DFT results

Compound & System & Theory & Remark & Result \\
\hline
borosilicate glass (BSG) with 4 B atoms per 15 Si atoms (Si$_{30}$B$_8$O$_{72}$ cell) & one NH3 molecule & transition-state theory on PBE0-D3(BJ) on r2SCAN+rVV10 geometries & not checked against measurements; the glass is a bond-switching model; uncertain by an order of magnitude or more; a real film may be far more permeable; in some cells a lower path may be missing & base-10 logarithm of the dilute-gas permeability P in mol/(m s Pa) at 200 °C, median across 5 cells -23.5; base-10 logarithm of the dilute-gas permeability P in mol/(m s Pa) at 400 °C, median across 5 cells -21.1; base-10 logarithm of the dilute-gas permeability P in mol/(m s Pa) at 900 °C, median across 5 cells -18.5 \\
amorphous Al2O3 & one triplet O2 molecule, at one cell's bottleneck, centred 1.63 Å from the nearest atom of the undisturbed glass, closest contact O to Al 2.02 Å & transition-state theory on r2SCAN+rVV10 & not checked against measurements; a learned potential made the glass; bonds of the glass change; the search can miss sites where the gas takes an electron or reacts; for the intact gas, which may also react with the glass; what the saddle joins is unconfirmed; the gas is partly an ion, which semilocal DFT favours; some of the gas's spin passes to the glass; the barrier is only a lower bound for its path; a lower path may be missing; the top is approximate, as no saddle converged; uncertain by an order of magnitude or more; a real film may be far more permeable & decadic logarithm of the gas permeability coefficient in mol·m⁻¹·s⁻¹·Pa⁻¹ for that cell at infinite dilution and 25 °C -89.5; decadic logarithm of the gas permeability coefficient in mol·m⁻¹·s⁻¹·Pa⁻¹ for that cell at infinite dilution and 200 °C -62.4; decadic logarithm of the gas permeability coefficient in mol·m⁻¹·s⁻¹·Pa⁻¹ for that cell at infinite dilution and 400 °C -48.6 \\